Calculated properties

Calculations on Cl substituting for Rh at the Σ3 (111)[1-10] symmetric tilt grain boundary in CsCl-type RhAl (substituting on the most compressed Rh site, one solute atom per 0.61 nm²) with r2SCAN meta-GGA (remark: not checked against measurements) yield a segregation energy from a substitutional site in bulk RhAl (negative if bound) of -2.18 eV.
Calculations on the RhAl(110)/O-terminated α-quartz SiO₂(0001) coincidence interface with Mn substituted on Rh sites (most open Rh site substituted (one solute per 1.25 nm²), 10:6 commensurate cells, misorientation 0°, SiO₂ strains 0.9% and -1.1%) with r2SCAN meta-GGA (remark: not checked against measurements; an idealized interface, with no sites tried inside the SiO2; the partner has distorted) yield a segregation energy from a substitutional site in bulk RhAl (negative if bound) of -3.51 eV.